## gaseous GaHCl, name: chlorohydridogallium
r2SCAN-D4//ωB97X-D3(BJ) results
remark: not checked against measurements
vertical ionization energy: 8.77 eV
adiabatic ionization energy: 7.67 eV
vertical electron affinity: 1.32 eV
adiabatic electron affinity: 1.84 eV
anion vertical detachment energy: 2.23 eV

## gaseous Ir(SiH3)(CO), name: carbonyl(silyl)iridium
CCSD(T)//ωB97X-D3(BJ) results
remark: not checked against measurements
vertical ionization energy: 8.43 eV
adiabatic ionization energy (the cation is rearranged): 7.75 eV
vertical electron affinity: 1.27 eV
anion vertical detachment energy: 3.29 eV

## gaseous SnCl2(C2H4), name: dichloro(ethylene)tin
B2GP-PLYP-D3(BJ)//ωB97X-D3(BJ) results
remark: not checked against measurements
vertical ionization energy: 9.47 eV
adiabatic ionization energy: 9.00 eV
vertical electron affinity: 0.53 eV
adiabatic electron affinity (the anion is in loosely held pieces): 1.35 eV
anion vertical detachment energy (the anion is in loosely held pieces): 1.79 eV

## gaseous RhCl2, name: rhodium dichloride
ωB97M-V//ωB97X-D3(BJ) results
remark: not checked against measurements
vertical ionization energy: 10.41 eV
vertical electron affinity: 3.23 eV
adiabatic electron affinity: 3.38 eV
anion vertical detachment energy: 3.51 eV